Calculated properties

We ran HISS on the (010) facet of orthorhombic PtIr<sub>5</sub>Sc<sub>6</sub> in Cmmm (t<sub>film</sub> = 13.3 Å) and found that its calculated E<sub>gap</sub> is 0.0 eV. Experiment gives TiBaO3 (perovskite, P4mm) a band gap of 3.3 eV (approximate). We ran hybrid DFT (HSE06) on orthorhombic perovskite TiBaO<sub>3</sub> and found that its calculated largest energy gap near the Fermi level is 3.905 eV and its calculated E<sub>LUMO</sub> − E<sub>HOMO</sub> is 3.905 eV.